Calculations on CaSeTe₃Zn₃ in R3m (+1.6% biaxial strain in the (0001) plane) with DFT (r2SCAN) (remark: without LO-TO splitting) yield a highest zone-center phonon frequency of 227 cm-1.

With hybrid DFT (HSE06), we obtain for AgAuLa₄Rh₄ in C2/m a calculated band gap of 0.00 eV.